compound; space group; case; functional; remark; result; experiment
Al2GaB2P5; Cm; -; r²SCAN+rVV10; -; conduction-band effective mass 0.33 mₑ; -
Fe1 Nb2 V3; R3̄m; +3% biaxial strain in the (0001) plane; MS1; -; "density of states within about 0.2 eV of the Fermi energy 0.769 states/eV per atom; strain energy per atom 19.14 meV per atom; average in-plane stress (σxx + σyy)/2 (tensile > 0) 7.060 GPa"; -
In1 Sn1; P4/mmm; -1% uniaxial strain along [100]; optPBE-vdW; "doubtful: the k-mesh, or the interpolation on it, may be too coarse; without LO-TO splitting"; highest phonon wavenumber at q = 0 (without LO–TO splitting) 83 cm⁻¹; -
Pb5 S4 Se2 Sn1; P3̄m1; +2.4% biaxial strain in the (11-20) plane; PBEsol; -; "strain energy per atom 8.125 meV per atom; average in-plane stress (σxx + σyy)/2 (tensile > 0) 2.146 GPa"; -
indium phosphate (InPO₄); I4₁/amd; -; PBEsol; -; theoretical band gap 3.10 eV; InPO4 (orthorhombic, Cmcm): band gap = 4.5 eV
Ga1 Mn2 W1; Fm3̄m; -; MACE-MPA-0 (machine-learned potential); -; lowest optical phonon frequency at Γ (imaginary shown as negative) 171.8 cm⁻¹; -
Ag2 Mg1 Si2 Sr1; P3̄m1; -; PET-OMAD-S (machine-learned potential); -; "polycrystalline shear modulus in the Voigt-Reuss-Hill approximation 32.87 GPa; VRH-averaged elastic modulus E 84.21 GPa; elastic constant C11 143.7 GPa; elastic constant C12 55.97 GPa; elastic constant C13 31.43 GPa; elastic constant C33 82.35 GPa"; -
mercury sulfide (HgS); P6₃mc; -; HISS+SOC; -; theoretical lowest direct bandgap 0.777 eV; HgS (P3121): band gap = 2.1 eV (red form)
AuBe5-type HfNi₅; -; -; HSE06; -; lowest optical phonon frequency at Γ (imaginary shown as negative) 122.6 cm⁻¹; -
VRh7; Fm-3m; -; GFN1-xTB (tight binding); without LO-TO splitting; highest phonon wavenumber at q = 0 (without LO–TO splitting) 242 cm⁻¹; -
ordered Mo₀.₅W₀.₅C; P1̄; -; PET-OMat-S (machine-learned potential); -; mean atomic volume 11.4 Å³/atom; -
B1 C1 Rh1 Y1; P4/nmm; -; SOGGA11; -; mean atomic volume 13.4 Å³/atom; -
KTe; P63/mmc; -; optPBE-vdW; without LO-TO splitting; highest phonon wavenumber at q = 0 (without LO–TO splitting) 162 cm⁻¹; -
Ca2LuWO6; C2/m; on the lattice of Sr2LuWO6; r²SCAN+D3(BJ)-ATM; -; density of states within about 0.2 eV of the Fermi energy 0.480 states/eV per atom; -
C40 vanadium disilicide; -; +1.2% uniaxial strain along [11-20]; r²SCAN; -; "density of states within about 0.2 eV of the Fermi energy 0.537 states/eV per atom; strain energy per atom 2.073 meV per atom; uniaxial stress (tension positive) 4.448 GPa"; -
Hf1 Pt4 W1; Pmmm; -; PBEsol; -; "mass density 20.18 g cm⁻³; mean NN distance 2.761 Å; a-axis length 2.854 Å; cell length b 3.874 Å; cell length c 8.504 Å; ⟨d⟩ from the W site to its 12 NNs 2.783 Å"; -
Cl5 Cs1 Mg2; C2; -; HSE06; -; K0 5 GPa; -
Ge1 O8 Si1 Zr2; I4̄m2; -; HSE06; -; theoretical band gap 6.47 eV; -
InAl4P4Sb; R3m; +3% uniaxial strain along [11-20]; LDA; -; mean atomic volume 22.8 Å³/atom; -
Fe3 Zn1; P4/mmm; -; r²SCAN; -; "mass density 7.847 g cm⁻³; mean NN distance 2.485 Å; a-axis length 2.485 Å; cell length c 7.984 Å; ⟨d⟩ from the Fe site to its 12 NNs 2.600 Å"; -
TiSnSe4; C2/m; +1.2% biaxial strain in the (100) plane; LDA; -; mean atomic volume 22.8 Å³/atom; -
Ga2 Pt1 Rh3; P2/m; -; TM; -; density of states within about 0.2 eV of the Fermi energy 0.692 states/eV per atom; -
Al4 Ga3 P7; I4̄m2; -; r²SCAN; -; "lowest optical phonon frequency at Γ (imaginary shown as negative) 66.32 cm⁻¹; κl,avg (300 K) 40.82 W/mK; basal-plane (⊥ c) lattice thermal conductivity at T = 300 K 49.44 W/mK; orientation-averaged phonon thermal conductivity at 300 K for isotopically pure material 41.86 W/mK"; -
Ti3InN; Pm-3m; +2% biaxial strain in the (001) plane, other dimensions held; PET-OMat-S (machine-learned potential); -; "strain energy per atom 10.13 meV per atom; average in-plane stress (σxx + σyy)/2 (tensile > 0) 5.299 GPa"; -